[DFT (r2SCAN)] NaCl-type CdS, +1.2% biaxial strain in the (111) plane: strain-induced change in total energy = 2.092 meV atom⁻¹, mean in-plane stress (negative in compression) = 1.611 GPa
[PET-OMat-S (machine-learned potential)] SiN2 in Pa-3, +2.4% uniaxial strain along [001]: strain-induced change in total energy = 7.983 meV atom⁻¹, uniaxial stress σ (positive in tension) = 13.75 GPa
[DFT (r2SCAN)] Ga5As2Sb3 in I-4m2, +0.8% uniaxial strain along [110]: strain-induced change in total energy = 0.339 meV atom⁻¹, uniaxial stress σ (positive in tension) = 0.586 GPa
[DFT (r2SCAN)] InGaO3 in P61, -2% uniaxial strain along [0001]: strain-induced change in total energy = 1.557 meV atom⁻¹, uniaxial stress σ (positive in tension) = -1.498 GPa
[DFT-PBEsol] scheelite-type BaWO4, -3.6% uniaxial strain along [001]: strain-induced change in total energy = 4.458 meV atom⁻¹, uniaxial stress σ (positive in tension) = -2.142 GPa
[PET-MAD-S 1.6 (machine-learned potential)] D019 V3Sn in P63/mmc, -1% biaxial strain in the (0001) plane: strain-induced change in total energy = 2.186 meV atom⁻¹, mean in-plane stress (negative in compression) = -2.323 GPa
[DFT-PBEsol] SrCu2Se4 in I41/a, +3.6% biaxial strain in the (001) plane: strain-induced change in total energy = 7.058 meV atom⁻¹, mean in-plane stress (negative in compression) = 1.690 GPa
[EDIP (force field)] 8H-SiC in P63mc, -2.4% biaxial strain in the (11-20) plane: strain-induced change in total energy = 18.45 meV atom⁻¹, mean in-plane stress (negative in compression) = -11.99 GPa